Computed values

PBE0-D3(BJ) run on the gas-phase reaction Ge(OtBu)4 + HF → GeF(OtBu)3 + tBuOH finished: magnitude of the transition state's imaginary frequency = 318 cm-1, F-H distance in the transition state (breaking bond) = 1.268 Å, Ge-O distance in the transition state (breaking bond) = 1.915 Å, O-H distance in the transition state (forming bond) = 1.087 Å, Ge-F distance in the transition state (forming bond) = 2.162 Å